W2CSi (space group Pmn21) by BLYP (remark: doubtful: it includes the strain energy of another functional's geometry) -> formation enthalpy 0.17 eV/atom